{"compound": "CeCu₂Si₂", "space_group": "I4/mmm, tetragonal", "method": "OFR2", "elastic constant C33 [GPa]": 201, "elastic constant C44 [GPa]": 89.7, "elastic constant C66 [GPa]": 66.0}
{"compound": "monoclinic magnesium tungstate", "method": "vdW-DF2", "elastic constant C33 [GPa]": 262, "elastic constant C44 [GPa]": 64.7, "elastic constant C66 [GPa]": 31.5}